Computed values

With WC, we obtain for titanium monofluoride [#131] (at 10 GPa) a calculated band gap of 0.0 eV.